Compound, Symmetry, System, Functional, Mean atomic volume [A^3/atom]
NbWO5, I4mm, at 8 GPa, DFT (PBEsol), 17.3